Crystal & Space group & System & Functional & Remark & Result & experimental value \\
\hline
Ag3Cu2NiIn2 & Amm2 & - & DFT (PBEsol) & - & density of states within about 0.2 eV of the Fermi level 0.366 states/eV per atom & - \\
LaTaCoAu & #38 & - & LAK & - & density of states within about 0.2 eV of the Fermi level 0.763 states/eV per atom; mean Fermi velocity 3.316 10⁵ m/s & - \\
Mn$_3$Ni$_3$AsP$_2$ & #174 & +2.4% (0001) biaxial strain & DFT (PBE) & - & density of states within about 0.2 eV of the Fermi level 0.742 states/eV per atom; spin polarisation near the Fermi level -57.80 %; largest spin moment on one atom 2.421 μB & - \\
β-CoGa & - & - & DFT (LDA) & - & density of states within about 0.2 eV of the Fermi level 0.664 states/eV per atom; mean Fermi velocity 2.505 10⁵ m/s & - \\
Sc (scandium) & #166 & -1% (0001) biaxial strain & DFT (r2SCAN) & - & density of states within about 0.2 eV of the Fermi level 1.794 states/eV per atom; mean Fermi velocity 2.156 10⁵ m/s & - \\
Co$_2$NiSi$_6$ & #139 & - & vdW-DF2 & - & density of states within about 0.2 eV of the Fermi level 0.311 states/eV per atom & - \\
HfZrTiSe6 & P3m1 & - & DFT (PBE) & doubtful & density of states within about 0.2 eV of the Fermi level 0.144 states/eV per atom & - \\
NbWO4 & I-4m2 & +2.4% biaxial strain in the (001) plane, other dimensions held & DFT (r2SCAN) & - & density of states within about 0.2 eV of the Fermi level 0.261 states/eV per atom; energy relative to the unstrained cell 30.26 meV/atom; mean in-plane stress, positive in tension 17.08 GPa & - \\
Ti2Nb3Mo3 & Pmm2 & +2.4% biaxial strain in the (010) plane & DFT (r2SCAN) & - & density of states within about 0.2 eV of the Fermi level 1.246 states/eV per atom; energy relative to the unstrained cell 11.06 meV/atom; mean in-plane stress, positive in tension 3.902 GPa & - \\
Mo$_2$IrCo & #156 & - & DFT (PBEsol) & - & density of states within about 0.2 eV of the Fermi level 0.964 states/eV per atom; mean Fermi velocity 3.519 10⁵ m/s; spin polarisation near the Fermi level -19.52 %; largest spin moment on one atom 0.715 μB & - \\
AuPb2Sn2 & Ccc2 & -1% biaxial strain in the (001) plane & DFT (r2SCAN) & - & density of states within about 0.2 eV of the Fermi level 0.468 states/eV per atom; energy relative to the unstrained cell 0.964 meV/atom; mean in-plane stress, positive in tension -0.658 GPa & - \\
NbWTe4 & P-6m2 & +1% uniaxial strain along [1-100], other dimensions held & rev-vdW-DF2 & - & density of states within about 0.2 eV of the Fermi level 0.577 states/eV per atom; energy relative to the unstrained cell 0.778 meV/atom; uniaxial stress, positive in tension 1.117 GPa & - \\
MgLa$_2$Ge$_2$ & #127 & -3% strain along the [110] axis, no transverse cell relaxation & DFT (LDA) & - & density of states within about 0.2 eV of the Fermi level 0.403 states/eV per atom & - \\
tetrataenite (NiFe) & - & - & DFT (LDA) & - & density of states within about 0.2 eV of the Fermi level 0.800 states/eV per atom; mean Fermi velocity 3.706 10⁵ m/s; spin polarisation near the Fermi level -2.80 %; largest spin moment on one atom 2.279 μB & Fe0.5Ni0.5 (alloy, Fm-3m): ordered moment 2.6 μB (for Fe, neutron diffraction and magnetometry) \\
TaNbRu$_2$Co$_2$ & #44 & under uniaxial strain of -1% in the [010] direction & DFT (PBEsol) & - & density of states within about 0.2 eV of the Fermi level 1.344 states/eV per atom; energy relative to the unstrained cell 1.345 meV/atom; uniaxial stress, positive in tension -2.970 GPa & - \\
CuGa & P4/mmm & - & DFT (r2SCAN) & - & density of states within about 0.2 eV of the Fermi level 0.307 states/eV per atom & - \\
TiWAl & Fmm2 & -1.6% uniaxial strain along [010] & PW91 & - & density of states within about 0.2 eV of the Fermi level 0.848 states/eV per atom; energy relative to the unstrained cell 3.073 meV/atom; uniaxial stress, positive in tension -3.619 GPa & - \\
ZnAl & #221 & keeping the ZnRh lattice & WC & - & density of states within about 0.2 eV of the Fermi level 0.307 states/eV per atom; mean Fermi velocity 16.26 10⁵ m/s & - \\
ordered CrSe$_{0.5}$Te$_{0.5}$ & #99 & - & LDA (VWN) & - & density of states within about 0.2 eV of the Fermi level 1.006 states/eV per atom; mean Fermi velocity 1.992 10⁵ m/s; spin polarisation near the Fermi level 28.35 %; largest spin moment on one atom 0.210 μB & - \\
ordered Hf$_{0.5}$Zr$_{0.5}$N & #123 & +3% (001) biaxial strain & MS2 & - & density of states within about 0.2 eV of the Fermi level 0.314 states/eV per atom; mean Fermi velocity 10.15 10⁵ m/s; energy relative to the unstrained cell 38.96 meV/atom; mean in-plane stress, positive in tension 16.75 GPa & - \\
fcc tantalum metal & - & - & DFT (LDA) & - & density of states within about 0.2 eV of the Fermi level 1.201 states/eV per atom; mean Fermi velocity 5.886 10⁵ m/s & - \\
Sc$_2$AlP$_3$ & #187 & under 2.5 GPa & RPBE & - & density of states within about 0.2 eV of the Fermi level 0.181 states/eV per atom & - \\
HfTa$_4$C$_5$ (tetratantalum hafnium pentacarbide) & #12 & -2.4% strain along the [010] axis, no transverse cell relaxation & DFT (PBE) & - & density of states within about 0.2 eV of the Fermi level 0.266 states/eV per atom & - \\
AuB$_3$O$_6$ & #5 & - & DFT (r2SCAN) & - & density of states within about 0.2 eV of the Fermi level 0.152 states/eV per atom & - \\